We ran r²SCAN on vacancy-mediated Pd diffusion in TiAl<sub>3</sub> (titanium trialuminide) in I4/mmm (occupying the Al lattice site, associated with a missing Al atom) and found that its net Bader charge of the Pd atom in the transition state is -1.47 e, its local magnetic moment on Pd in the transition state is 0.0 Bohr magnetons, its relaxation volume ΔV<sub>rel</sub> at the transition state is -3.4 Å³, its d<sub>min</sub>(Pd-Al) at the TS is 2.58 Å and its d<sub>min</sub>(Pd-Ti) at the TS is 2.65 Å.